When a pair made of a N atom occupying an O lattice site and a N atom occupying an O lattice site (NO–NO) in rutile tin(IV) oxide (charge 0, spin 1, about C2h symmetry, nucleus: Sn with 6 O at 2.06 to 2.07 Å, 3.79 Å from the atom with the most spin, mean of 4 alike) is calculated with HSE06 hybrid DFT (remark: the isotropic part lacks core polarization), the smallest-magnitude ¹¹⁹Sn A-tensor principal component is 5.36 MHz, the ¹¹⁹Sn HFC tensor principal value (second largest in magnitude) is 6.86 MHz and the largest-magnitude principal value of the ¹¹⁹Sn hyperfine tensor is 7.29 MHz.